Computed values

Within vdW-DF-cx, strontium monosulfide (SrS) in R3m, rhombohedral is found to have a calculated band gap of 2.51 eV. When SrS (rock salt, Fm-3m) is measured, the band gap is 4.3 eV (indirect). Within HSE06, Ti4Cd3Hg in I4/mmm is found to have a calculated band gap of 0.00 eV. Within SCAN, PbVMg in P4/nmm, tetragonal (at p = 4 GPa) is found to have a calculated band gap of 0.00 eV. Within r²SCAN50, CaLi2SiSe4 in I-4, tetragonal is found to have a calculated band gap of 6.08 eV.